First-principles data

Formula	Symmetry	Case	Functional	Remark	Result
diamond (carbon)	-	substitutional fluorine atom, spin-3/2 defect with charge 0 in a roughly C_3v configuration	DD-PBE0 on HSE06 geometries	a state with opposed spins is lower; not HSE06's ground state	spin population summed over all C atoms 2.80 electrons; spin population summed over all F atoms 0.20 electrons
atomic O adsorbed on α-cristobalite SiO2(101) with 4.9 NH2 per nm²	-	coverage of 0.61 nm⁻²	r2SCAN+rVV10	the surface is metastable, as it has a lower form; at best metastable, as a reacted form is lower in r2SCAN+rVV10	adsorbate net charge from Bader analysis -0.74 e; adsorption-induced vacuum level shift 0.41 eV; absolute value of the Hirshfeld magnetic moment on the adsorbate 0.00 μB
a Si dangling bond (backed by two N and one O) near the interface of Si4O5N2 on Si(001)	-	1.9 Å into the amorphous Si4O5N2 from interface 1, total charge 0, reaction: Si• + HCl → Si-Cl + H	r²SCAN	one path at one site in one model; an end point may not be fully relaxed; not checked against measurements	E$_{a}$,fwd 0.85 eV; energy of the transition state relative to the final state 0.50 eV; reaction energy, ΔE 0.35 eV
Er-substituted wurtzite GaN (25% cation-site substitution)	-	no applied stress, one SQS realization with cell contents Ga$_{36}$Er$_{12}$N$_{48}$	r2SCAN+rVV10	not checked against measurements	ε$_{⊥}$(0) relative to c at fixed strain 10.69; static dielectric tensor component ε$_{33}$ at fixed strain 12.97
pristine RuAl (110) facet	-	O atom (bonded to C, and to Al and Ru of the surface) of intact adsorbed HCOOH, surface coverage 1.00 nm⁻²	r2SCAN on r2SCAN+rVV10 geometries	at best metastable, as a reacted form is lower	O Bader charge (ground state) -1.29 e; QTAIM charge of O in the presence of the core hole, including the hole's charge -0.82 e; adsorbate Bader electron gain in the core-hole state (overstates charge transfer) 0.61
silicon	-	substitutional zirconium atom, neutral, Zr relaxed off-center, defect concentration 1 × 10²⁰ cm⁻³	r2SCAN + T-matrix and Boltzmann transport	this method missed its lab check	mean inverse phonon lifetime at 1 THz from the defect mass difference alone 0.15 ns⁻¹; mean inverse phonon lifetime at 1.5 THz from the defect mass difference alone 0.95 ns⁻¹; mean inverse phonon lifetime at 2 THz from the defect mass difference alone 4.4 ns⁻¹; mean inverse phonon lifetime at 3 THz from the defect mass difference alone 120 ns⁻¹; mean inverse phonon lifetime at 4 THz from the defect mass difference alone 94 ns⁻¹; mean inverse phonon lifetime at 6 THz from the defect mass difference alone 50 ns⁻¹
gaseous AlMe3(CO)	-	name: carbonyltrimethylaluminium	ωB97M-V//ωB97X-D3(BJ)	-	C-centred 2p character of the orbital holding the additional electron in the structurally relaxed anion 64 %; O-centred 2p character of the orbital holding the additional electron in the structurally relaxed anion 26 %; weight of the relaxed anion's excess-electron orbital outside the span of the occupied free-atom shells 6 %; root-mean-square orbital radius r$_{rms}$ of the excess electron (relaxed anion) 1.6 angstrom
ZnCl2 adsorbed on hydroxylated α-Al2O3(0001), with 15.3 bridging OH per nm²	-	coverage 0.73 per nm², intact	r2SCAN+rVV10	-	energy cost of deforming the surface to its adsorbed geometry 0.60 eV; molecular deformation energy on adsorption 1.01 eV; E$_{int}$ between the deformed adsorbate and surface -3.53 eV; ΔE$_{c}$,nl on adsorption (nonlocal dispersion term) -0.32 eV; change in zero-point energy upon adsorption 0.02 eV; highest harmonic wavenumber of the adsorbate 357 cm-1
CaF2-type nickel disilicide	-	palladium substitutional on nickel	GGA-PBEsol	not checked against measurements	formation energy change ΔE$_{form}$ for a -1.5% hydrostatic change in cell volume 130 meV; formation energy change ΔE$_{form}$ for a +1.5% hydrostatic change in cell volume -124 meV; formation energy relative to the unstrained crystal at -2% biaxial strain in the (001) plane 88 meV; formation energy relative to the unstrained crystal at +2% biaxial strain in the (001) plane -108 meV; ΔE^f (σ ∥ [100], ε = -1%) 13 meV; ΔE^f (σ ∥ [100], ε = +1%) -15 meV
clean Ge(100)-p(2×2) surface with asymmetric dimers	-	surface Ge atom (bonded to 3 Ge, and to Cl of the adsorbate; 0.6 Å below the adsorbate-free surface's top heavy atom; one of 2 alike) beside the adsorbed product of the step HfCl4 → HfCl3* + Cl*, surface coverage 0.78 nm⁻²	r2SCAN ΔSCF on r2SCAN+rVV10 geometries	its lab check passed, but had no case like this; a 3p hole stands in for the 3d one; the product may have lower forms	Ge 3d5/2 binding energy (referenced to the vacuum level of the adsorbate-free surface, calibrated to one measured line) 34.14 eV; germanium 3d5/2 core-electron binding energy shift (ΔCEBE) from the same level in the substrate 0.34 eV; initial-state contribution to the Ge 3d5/2 core-level shift relative to the substrate peak 0.21 eV; final-state relaxation term in BE(Ge 3d5/2) − BE(substrate Ge 3d5/2) 0.13 eV
near-interfacial (V_O + N) defect in the a-Al$_{2}$O$_{3}$/bixbyite In$_{2}$O$_{3}$(001) heterostructure	-	site in bixbyite In$_{2}$O$_{3}$, depth 0.0 Å, origin at interface 1	HISS	one site in one model; the same calculation in HSE06 missed its lab check	ε(0/-1) relative to the valence band maximum of bixbyite In$_{2}$O$_{3}$ 2.85 eV
gas-phase reaction TeHCl → TeH + Cl	-	-	a collision-limit estimate on r2SCAN-D4//PBE0-D3(BJ)	not checked against measurements; spin-orbit coupling is treated only roughly	log₁₀ of the upper-bound high-pressure-limit rate coefficient in s⁻¹ at 200 °C -11.8; log₁₀ of the upper-bound high-pressure-limit rate coefficient in s⁻¹ at 300 °C -7.1; log₁₀ of the upper-bound high-pressure-limit rate coefficient in s⁻¹ at 400 °C -3.7
initially bare amorphous InGaZnO4, after replacing 0.9 O per nm² by 2 Cl each	-	1.16 nm² cell	HSE06//r2SCAN+rVV10	one patch of a glass that a learned potential made	valence band maximum of the slab's upper half relative to vacuum -8.11 eV; lowest unoccupied eigenvalue of the upper half of the slab, aligned to the vacuum level -5.19 eV
Cu$_{2}$O(100) with bridging OH at an areal density of 5.6/nm², standing in for copper's native oxide	-	reaction MoO2Br2 → MoO2Br* + Br* (with one of the surface's OH pulled off it and onto the Mo), supercell area of 1.43 nm²	optB88-vdW//r2SCAN+rVV10	not checked against measurements	ΔE, separated reactants → adsorbed products -1.64 eV
Li_i in amorphous In$_{2}$O$_{3}$	-	charge state +1, E$_{F}$ at midgap, averaged over the lowest-energy site of each cell	PBEsol on r2SCAN geometries	not checked against measurements; a learned potential made the glass	formation energy in the Li-rich limit (bulk Li reference) -3.47 eV; solution energy relative to a free Li atom -5.15 eV
cubic IrAl	Pm-3m, No. 221	Hf_Ir at the (110) APB, 1/2[1-11] translation, with the structure then moved off ideal parallel to the fault plane	PBEsol on r2SCAN geometries	not checked against measurements	E$_{seg}$ at the site nearest the fault plane, negative for binding -1.665 eV